Simulation summary

r²SCAN+D3(BJ)-ATM predicts that Ba4Sr4Ca5 (I4/m) (remark: doubtful: it includes the strain energy of another functional's geometry) has a formation energy of 0.04 eV/atom.

DFT-LDA gives a Ga substitutional on Ti in Ti2C (I41/amd) (on 1 of 16 sublattice sites) (remark: doubtful: it includes the strain energy of another functional's geometry) a substitution energy of 1.98 eV.

HSE06 hybrid DFT predicts that a neutral Ge vacancy (site 8 of 15) in Ge15Si (P1) (32-atom cell) has a calculated gap between filled and empty levels of 0.000 eV.

DFT (PBEsol) predicts that SnTiPb2O6 (I4mm) (remark: doubtful: the cell and its end members may not have kept one structure) has an energy of mixing from PbTiO3 and PbSnO3 in the P4mm structure of 3.214 meV/atom.

HSE06 hybrid DFT predicts that the (110) face of CrMo (Pm-3m) (slab thickness = 12.7 Å) (remark: doubtful: it includes the strain energy of another functional's geometry) has a surface energy of 3.50 J/m2.

HSE06 hybrid DFT predicts that Sn6Ni5Mg4 (Cm) has a density of states within about 0.4 eV of the Fermi level of 0.354 states/eV per atom.

DFT (PBEsol) gives RuCo4Ni3 (Pmm2) a net magnetic moment of 0.90 μB/atom.

BLYP predicts that the (100) surface of Sc2In2GaN5 (C2/m) (4.6 Å film) has a work function of 4.26 eV.

DFT (PBEsol) predicts that an Al substitutional on As (next to 6 Cr and 3 Ti) in CrTiAs (P-62m) (on 1 of 9 sublattice sites) has a density of states within about 0.4 eV of the Fermi level of 0.847 states/eV per atom, a spin polarisation near the Fermi level of -9.20 % and a largest spin moment on one atom of 0.246 μB.

r²SCAN+SOC gives a Hf substitutional on Sc (12-fold site) in ZnSc6Te2 (P-62m) (on 1 of 18 sublattice sites) a density of states within about 0.4 eV of the Fermi level of 0.976 states/eV per atom.

DFT-LDA predicts that CoNbGe (Pnma) has a density of states within about 0.4 eV of the Fermi level of 0.628 states/eV per atom.

DFT (PBEsol) predicts that a Zr substitutional on Zn (site 2 of 2) in 4H-ZnS (P63mc) (on 1 of 16 sublattice sites) has a substitution energy of 1.29 eV.

HSE06 hybrid DFT predicts that the (100) surface of Ca3Pd (Pnma) (7.7 Å film) has a calculated band gap of 0.00 eV.

MACE-MPA-0 (machine-learned potential) gives InPd6Y2 (P-3m1) an elastic constant C44 of 9.48 GPa and a Poisson's ratio (Hill average) of 0.411.

HSE06 hybrid DFT gives the (010) surface of Sr2ScNbO6 (P21/c) (8.5 Å film) a calculated smallest direct gap of 4.439 eV.

v2-sregTM predicts that Al3NiY3Ge2 (P31m) has a density of states within about 0.4 eV of the Fermi level of 0.447 states/eV per atom.